{"formula": "FeB4(010)", "sg": "Pnnm", "case": "7.9 Å film", "xc": "DFT-PBE", "net magnetic moment μ [μB per atom]": 0.08}
{"formula": "MoCoSi", "sg": "F-43m", "xc": "DFT-r2SCAN", "net magnetic moment μ [μB per atom]": 0.30}